Calculated properties

r2SCAN predicts that YAsP4 (space group P2_1/m) has a volume per atom of 21 Å^3/atom.